At the DFT (r2SCAN) level, Hf4PbC3Bi [P2/m] shows a volume of 18.1 Å³ per atom.
According to the study of adsorption in HSE06 (starting from r2SCAN's structures), the (100) surface of gallium aluminum oxide GaAl5O9 [C2/m, monoclinic] has an adsorption energy of F by HSE06 of 2.90 eV.
According to DFT (r2SCAN), Ba6In2O9 [I4/m] has a bulk modulus of 57 GPa.
At the hybrid DFT (HSE06) level, BaBe(PO4)F [P21/c] shows a calculated least direct gap of 7.79 eV.
At the hybrid DFT (HSE06) level, Ag8NbP7N16 [C2, monoclinic] shows a volume of 11.5 Å³ per atom.
At the r2SCAN+D4 level, GaTeI [Pnma, orthorhombic] shows a shear modulus of 10 GPa and a Young's modulus of 26 GPa.
According to r2SCAN+U, LiAlCr2V2O8 [Imm2] has a density of 4.37 g/cm³ and an energy above competing phases of 12 meV/atom.
At the DFT (r2SCAN) level, the (001) surface of barium lead oxide Ba3Pb2O3 [P4/nmm, tetragonal] shows an adsorption energy of whole H2 in r2SCAN of -0.09 eV.
At the HSE06+D3 level, Au4Sb4P8BrF47 [P1, triclinic] shows a formation energy of -2.27 eV per atom.
According to DFT (r2SCAN), intermetallic La2MgNi2 [P4/mbm, tetragonal] has a shear modulus of 21 GPa and a Young's modulus of 56 GPa.
According to band alignment in G0W0 (on r2SCAN's bands), the K4Ba8SbAs3O4 (121) surface [Pm, monoclinic] has an ionisation energy by G0W0 of 2.64 eV and an electron affinity by G0W0 of 1.00 eV.
At the DFT (r2SCAN) level, the cesium rhodium oxide CsRh3O6 [P41, tetragonal] shows a formation energy of -1.09 eV per atom.
According to DFT (r2SCAN), the cesium palladium carbide Cs12Pd5C10 [R-3, rhombohedral] has a shear modulus of 11 GPa and a Young's modulus of 30 GPa.
According to r2SCAN+rVV10, Ba2TiGeO6 [Pm-3m, cubic] has a bulk modulus of 184 GPa.
At the DFT (r2SCAN) level, the intermetallic TaNi2Pt (011) surface [Pmn21, orthorhombic] (no spin) shows a surface energy of 2.71 J/m².
According to r2SCAN+rVV10, the tantalum sulfide TaS2 [P-62c, hexagonal] (remark: the magnetic order is undecided) has a largest atomic moment of 0.30 μB, a magnetisation of 0.00 T, a size of the spin polarisation at Fermi level of 0.00 % and a lead of parallel spins over the best other order of -1 meV per magnetic atom.
According to r2SCAN+rVV10, neutral Va_Te in Ge3MoTe3O2F16 [C2, monoclinic] has a change of the net moment by a vacancy of 0.00 μB.
At the DFT (r2SCAN) level, the cesium zinc titanium telluride Cs2ZnTiTe4 [Fddd, orthorhombic] shows a volume of 41.4 Å³ per atom.
At the r2SCAN+U level, the (2-1-13) surface of nickel indium oxide Ni6In2O9 [R-3, rhombohedral] shows a surface energy of 1.26 J/m².
According to DFT (r2SCAN), the intermetallic ScNb2Os4Al (113) surface [P4/mmm, tetragonal] has a work function of 3.91 eV.
At the r2SCAN+rVV10 level, the barium beryllium indium selenide Ba2BeIn2Se6 [Cc, monoclinic] shows a density of 4.98 g/cm³, an energy above competing phases of 120 meV/atom and a cohesive energy of 4.00 eV/atom.
According to DFT (r2SCAN), the Li3Y7Ge2S8 (-213) surface [P-1, triclinic] has a surface energy of 0.61 J/m².
According to DFT (r2SCAN), MnFeCr10N12 [P4mm] has a largest atomic moment of 3.37 μB, a magnetisation of 0.00 T, a size of the spin polarisation at Fermi level of 0.00 % and a lead of parallel spins over the best other order of -181 meV per magnetic atom.
At the DFT (r2SCAN) level, H_i in magnesium zirconium nitride MgZr2N3 [Pnma, orthorhombic] shows a binding energy of one added H atom of -1.35 eV, a volume that one added H atom takes up of 3.1 Å³ and a change of the cell's net moment with one H atom added of 0.00 μB.